Simulation summary

* LiTl2VO4 [Cmc21]: r²SCAN formation energy per atom -1.93 eV/atom
* Al<sub>2</sub>IrRhCo<sub>2</sub>Ti<sub>2</sub> [P-4m2]: r²SCAN DOS(E<sub>F</sub>) (with SOC) 0.30 per eV per atom, E<sub>coh</sub> with spin-orbit coupling 5.54 eV/atom
* C<sub>11</sub>H<sub>14</sub>BrNO<sub>2</sub> [P-1]: r²SCAN+rVV10 electron occupation of the 2p subshell per carbon atom 2.8, centroid of the occupied C 2p PDOS (E<sub>VBM</sub> = 0) -4.44 eV, electron occupation of the 1s subshell per hydrogen atom 0.7, centroid of the occupied H 1s PDOS (E<sub>VBM</sub> = 0) -5.33 eV, electron occupation of the 2p subshell per oxygen atom 4.8, centroid of the occupied O 2p PDOS (E<sub>VBM</sub> = 0) -2.94 eV
* C<sub>5</sub>H<sub>8</sub>N<sub>2</sub>O<sub>2</sub> [Pnma]: r²SCAN+rVV10 electron occupation of the 2p subshell per carbon atom 2.7, centroid of the occupied C 2p PDOS (E<sub>VBM</sub> = 0) -5.16 eV, electron occupation of the 1s subshell per hydrogen atom 0.6, centroid of the occupied H 1s PDOS (E<sub>VBM</sub> = 0) -5.99 eV, electron occupation of the 2p subshell per oxygen atom 4.9, centroid of the occupied O 2p PDOS (E<sub>VBM</sub> = 0) -3.49 eV
* GaAuU [P6<sub>3</sub>/mmc]: r²SCAN real part of the relative permittivity at 633 nm 1.7, imaginary part of the dielectric constant at a wavelength of 633 nm 31
* C<sub>16</sub>H<sub>22</sub>O<sub>2</sub> [P-1]: r²SCAN+rVV10 volume 8.2 Å³ per atom
* Rh<sub>2</sub>Zr<sub>3</sub> [P4/mmm]: r²SCAN unscreened free-carrier plasma energy ħω_p 4.31 eV, minimum principal-axis bare plasma energy ħω_p,min 3.20 eV, lowest plasmon energy 11.87 eV, −Re(ε)/Im(ε) at a wavelength of 633 nm 0.47, solar absorptance of an opaque sample 37 %, visible transmittance T<sub>vis</sub> at a film thickness of 10 nm 32 %
* Ba2HgCdPb2 [P3m1]: r²SCAN DOS(E<sub>F</sub>) (with SOC) 0.07 per eV per atom
* EuOHCl [P6<sub>3</sub>mc]: r²SCAN electron occupation of the 1s subshell per hydrogen atom 0.3, centroid of the occupied H 1s PDOS (E<sub>VBM</sub> = 0) -9.08 eV, electron occupation of the 3p subshell per chlorine atom 5.4, centroid of the occupied Cl 3p PDOS (E<sub>VBM</sub> = 0) -6.02 eV
* Al<sub>3</sub>MoSc<sub>2</sub> [R-3m]: r²SCAN bulk modulus K 113 GPa
* Ti<sub>2</sub>N [R-3m]: r²SCAN EFG V<sub>zz</sub> (Ti) -0.60 ×10²¹ V/m², Ti-site field-gradient asymmetry parameter 0.00, abs(C<sub>Q</sub>) for Ti 3.56 MHz, highest-frequency Ti NQR line 0.762 MHz, EFG V<sub>zz</sub> (N) 0.56 ×10²¹ V/m², N-site field-gradient asymmetry parameter 0.00
* Sn<sub>2</sub>FeY<sub>6</sub> [P-62m]: r²SCAN iron site moment -2.93 Bohr magnetons, tin site moment -0.03 Bohr magnetons
* PdLa<sub>2</sub>Si<sub>3</sub> [P6/mmm]: r²SCAN electron occupation of the 3p subshell per silicon atom 2.9, mean energy of the filled silicon 3p states measured from the Fermi level -3.06 eV
* Ta<sub>2</sub>TiO<sub>6</sub> [C2/m]: r²SCAN+U band gap pressure coefficient 0.4 meV/GPa, computed ∂E<sub>g</sub>/∂(ln V) -0.09 eV, computed rate of change of the minimum vertical gap with the natural logarithm of volume -0.01 eV, volume dependence of the magnetic moment, ∂ln m/∂ln V 0.94, bulk modulus (K) 238 GPa
* C<sub>16</sub>H<sub>26</sub>Cu<sub>2</sub>N<sub>4</sub>O<sub>12</sub> [P-1]: r²SCAN+rVV10 elastic constant C<sub>44</sub> 9.7 GPa, elastic constant C<sub>55</sub> 28.2 GPa, elastic constant C<sub>66</sub> 13.0 GPa, elastic constant C<sub>14</sub> 3.2 GPa, elastic constant C<sub>15</sub> 14.2 GPa, elastic constant C<sub>16</sub> -0.1 GPa
* Ni5Pt4Cu4 [I4/m]: r²SCAN net spin moment 0.37 Bohr magnetons per atom
* Mn<sub>3</sub>Cu<sub>2</sub>CsTe<sub>6</sub> [C2/m]: r²SCAN+rVV10 abs(C<sub>Q</sub>) for Cu 6.30 MHz, highest-frequency Cu NQR line 3.31 MHz
* TaSr<sub>2</sub>Na<sub>3</sub>O<sub>6</sub> [C2/m]: r²SCAN mean Na Bader volume 8.9 Å³, mean Sr Bader volume 16.6 Å³, mean Ta Bader volume 9.2 Å³, mean O Bader volume 17.0 Å³
* Mn<sub>2</sub>Tl<sub>3</sub>Cl<sub>7</sub> [I4/mmm]: r²SCAN+U+rVV10 Mn spin moment magnitude (with SOC) 4.42 Bohr magnetons
* RbCuGa2Br8 [P-3]: r²SCAN+rVV10 abs(C<sub>Q</sub>) for Cu 3.27 MHz, highest-frequency Cu NQR line 1.64 MHz, EFG V<sub>zz</sub> (Ga) -0.38 ×10²¹ V/m², Ga-site field-gradient asymmetry parameter 0.00, abs(C<sub>Q</sub>) for Ga 1.58 MHz, highest-frequency Ga NQR line 0.792 MHz
* La<sub>4</sub>GeAsSe<sub>2</sub> [P2/m]: r²SCAN+rVV10 volume 29.3 Å³ per atom
* WDyC<sub>2</sub> [Pnma]: r²SCAN mean Dy Bader volume 13.7 Å³, mean W Bader volume 12.9 Å³, mean C Bader volume 12.7 Å³
* Zn2Al5 [C2/c]: r²SCAN spectral extent of optical hyperbolicity 0.00 eV, mean ε2 over 800–2500 nm (interband only, no Drude term) 56
* YMgSn2 [P4/mmm]: r²SCAN bulk modulus K 60 GPa
* AlCu<sub>4</sub>Mg [F-43m]: r²SCAN mean Bader effective charge Q<sub>B</sub> of Mg 1.61 e, mean Bader effective charge Q<sub>B</sub> of Cu -0.57 e, mean Bader effective charge Q<sub>B</sub> of Al 0.69 e
* SnZn<sub>2</sub>La<sub>2</sub> [P4/mbm]: r²SCAN reflectance at a wavelength of 450 nm 54 %, reflectance at a wavelength of 550 nm 62 %, reflectance at a wavelength of 633 nm 62 %, reflectance at a wavelength of 650 nm 61 %
* In<sub>3</sub>Ir<sub>2</sub>Ba [Cmcm]: r²SCAN electron occupation of the 5p subshell per barium atom 5.9, mean energy of the filled barium 5p states measured from the Fermi level -14.02 eV, electron occupation of the 5d subshell per iridium atom 8.2, mean energy of the filled iridium 5d states measured from the Fermi level -2.33 eV, electron occupation of the 5s subshell per indium atom 1.2, mean energy of the filled indium 5s states measured from the Fermi level -6.15 eV
* NiPS [P2<sub>1</sub>/c]: r²SCAN CIELAB lightness 74, CIE 1976 a* coordinate 1, b* (CIELAB color) 2, CIELAB chroma 3
* AgY<sub>2</sub>KSe<sub>4</sub> [Cmcm]: r²SCAN+rVV10 energy above the convex hull 24 meV per atom, cohesive energy (E<sub>coh</sub>) 4.67 eV/atom, ρ<sub>calc</sub> 5.05 g cm⁻³
* In<sub>2</sub>YCa [P4/mmm]: r²SCAN absorptive part of the interband relative permittivity at 0.5 eV 12, absorptive part of the interband relative permittivity at 0.75 eV 22, absorptive part of the interband relative permittivity at 1 eV 22, absorptive part of the interband relative permittivity at 1.25 eV 21, absorptive part of the interband relative permittivity at 1.5 eV 23, absorptive part of the interband relative permittivity at 2 eV 27
* LaI2F [P63/mmc]: HSE computed direct gap E<sub>g</sub>^dir 3.70 eV, computed electronic band gap E<sub>g</sub> with SOC included 3.33 eV, computed lowest direct bandgap including spin-orbit interaction 3.33 eV
* Rb<sub>3</sub>ICl<sub>2</sub> [P-3m1]: r²SCAN with spin–orbit coupling spin splitting ΔE<sub>VB</sub> 0.00 meV, spin-splitting parameter α of the valence band 0.00 eV Å, conduction-band spin splitting Δ<sub>c</sub> 0.00 meV, conduction-band spin-splitting coefficient α 0.00 eV Å